Ta2Pt3Se8 in Pbam, (110) surface plane by DFT (r2SCAN) -> surface energy 0.16 J/m²
Sn3WO6 in P6_3, (12-30) surface plane by r2SCAN+rVV10 (remark: perhaps lowered by a distortion) -> surface energy 0.21 J/m²